Computed values

Task: estimate the N12 result for TiAgAl2 (Fm-3m).
Answer: lowest q = 0 optical phonon frequency ν_opt (minus sign if imaginary) 153.9 1/cm

Task: estimate the PET-OMat-S (machine-learned potential) result for Al2AsP (R3m).
Answer: lowest q = 0 optical phonon frequency ν_opt (minus sign if imaginary) 60.80 1/cm, mean phonon thermal conductivity κph at a temperature of 300 K 41.26 W m⁻¹ K⁻¹, in-plane (⊥ c) lattice thermal conductivity at room temperature 49.16 W m⁻¹ K⁻¹ and orientation-averaged phonon thermal conductivity at room temperature for isotopically pure material 41.26 W m⁻¹ K⁻¹

Q: What does DFT-r2SCAN give for BaSrTe2O6 (R-3)?
A: The lowest q = 0 optical phonon frequency ν_opt (minus sign if imaginary) is 71.01 1/cm, the orientationally averaged electronic relative permittivity εr,∞ is 3.309, the polarization-averaged long-wavelength refractive index is 1.819 and the extraordinary minus ordinary refractive index is -0.164.

Task: estimate the DFT-r2SCAN result for Pb2ScNbO6 (Fm-3m) (same cell size and shape as Pb2AlNbO6).
Answer: lowest q = 0 optical phonon frequency ν_opt (minus sign if imaginary) -189.4 1/cm, orientationally averaged electronic relative permittivity εr,∞ 6.423, polarization-averaged long-wavelength refractive index 2.534 and extraordinary minus ordinary refractive index 0.000